crystal & system & functional & Ir-N distance (reacting bond in the first reactant) [Å] & Ir-N Mayer bond order (reacting bond in the first reactant) & Hirshfeld charge on the Ir in the first reactant [e] & Al-C distance (reacting bond in the second reactant) [Å] & Al-C Mayer bond order (reacting bond in the second reactant) & Hirshfeld charge on the Al in the second reactant [e] \\
\hline
the gas-phase ligand exchange Ir(Me-amd)(CO)2 + Al(CH3)3 → Ir(CH3)(CO)2 + Al(Me-amd)(CH3)2 & Me-amd: N,N'-dimethylacetamidinate & ωB97X-D3(BJ) & 2.08 & 1.02 & 0.06 & 1.96 & 1.05 & 0.59 \\